## CaO3Ru (I4/mcm)
DFT-r2SCAN results
net magnetic moment μ: 0.40 Bohr magnetons per atom

## BaGdCuSe3 (Cmcm)
r2SCAN+rVV10 results
net magnetic moment μ: 0.00 Bohr magnetons per atom

## AgBr6Ra2 (P21/c)
r2SCAN+rVV10 results
net magnetic moment μ: 0.11 Bohr magnetons per atom

## cubic F6MnZr (Fm-3m)
r2SCAN+U results
net magnetic moment μ: 0.00 Bohr magnetons per atom

## V3Mo2Cr2 (C2/m)
DFT-r2SCAN results
net magnetic moment μ: 0.00 Bohr magnetons per atom

## K2MnRh2S6 (C2/m)
DFT-r2SCAN results
net magnetic moment μ: 0.00 Bohr magnetons per atom

## F8Li2NpPu (I-4)
DFT-r2SCAN results
net magnetic moment μ: 0.08 Bohr magnetons per atom

## Gd2Ge2OSr2 (I4/mmm)
DFT-r2SCAN results
net magnetic moment μ: 2.00 Bohr magnetons per atom

## IrLi3O4 (C2/m)
DFT-r2SCAN results
net magnetic moment μ: 0.00 Bohr magnetons per atom

## CuLa2Si2Zn (P-6m2)
DFT-r2SCAN results
net magnetic moment μ: 0.08 Bohr magnetons per atom

## Co9FeTa2 (P4/mmm)
DFT-r2SCAN results
net magnetic moment μ: 1.03 Bohr magnetons per atom

## Cu2GeNiO4 (Fmm2)
r2SCAN+U results
net magnetic moment μ: 0.25 Bohr magnetons per atom